Calculated properties

| Formula | System | Functional | Remark | lg θ_eq for molecular adsorption at 250 °C, with no reactions considered |
|---|---|---|---|---|
| adsorbate-free amorphous Al2O3 | HfCl4 adsorbed, surface cell area 1.11 nm², p = 10 Pa | transition-state theory on optB88-vdW//r2SCAN+rVV10 | not checked against measurements; one patch of a glass that a learned potential made | 0.0 |